DFT results

| compound | symmetry | case | functional | band gap used in the calculation (HSE06 with spin-orbit coupling) [eV] |
|---|---|---|---|---|
| Bi2Se2S | R-3m, no. 166 | - | r2SCAN's bands fitted to HSE06's (with spin-orbit coupling) | 0.20 |
| Rb2ZrTe3 | P2_1/c, no. 14 | - | r2SCAN's bands fitted to HSE06's (with spin-orbit coupling) | 0.69 |
| CaSnI4 | C2/m, no. 12 | - | r2SCAN's bands fitted to HSE06's (with spin-orbit coupling) | 2.82 |
| K2Mg3SiP4 | Ibam, no. 72 | temperature: 900, bands: hse06, carriers: holes, doping: 19 | r2SCAN's bands fitted to HSE06's (with spin-orbit coupling) | 2.25 |
| AgZn2GaSe2S2 | Cm, no. 8 | - | r2SCAN's bands fitted to HSE06's (with spin-orbit coupling) | 1.45 |
| MgZnTeSe | R3m, no. 160 | - | r2SCAN's bands fitted to HSE06's (with spin-orbit coupling) | 2.36 |
| CdZn4Se5 | I-4m2, no. 119 | - | r2SCAN's bands fitted to HSE06's (with spin-orbit coupling) | 1.98 |
| AgAlGeSe4 | I-4, no. 82 | - | r2SCAN's bands fitted to HSE06's (with spin-orbit coupling) | 2.37 |
| lead orthoarsenate (Pb3(AsO4)2) | P2_1/c, no. 14 | - | r2SCAN's bands fitted to HSE06's (with spin-orbit coupling) | 4.42 |
| BaSbSe2F | P-1, no. 2 | - | r2SCAN's bands fitted to HSE06's (with spin-orbit coupling) | 1.78 |
| CuZn2GaS4 | I-42m, no. 121 | - | r2SCAN's bands fitted to HSE06's (with spin-orbit coupling) | 2.63 |
| Ag2Ga2SeS3 | C2 | - | r2SCAN's bands fitted to HSE06's (with spin-orbit coupling) | 2.02 |
| Li2SrGeTe4 | I-42m, no. 121 | - | r2SCAN's bands fitted to HSE06's (with spin-orbit coupling) | 0.76 |
| RbBiO2 | C2/c, no. 15 | - | r2SCAN's bands fitted to HSE06's (with spin-orbit coupling) | 2.91 |
| β-gallium monoselenide | P6_3/mmc, no. 194 | - | r2SCAN's bands fitted to HSE06's (with spin-orbit coupling) | 1.69 |
| BaGa4O7 | C2/c, no. 15 | - | r2SCAN's bands fitted to HSE06's (with spin-orbit coupling) | 4.24 |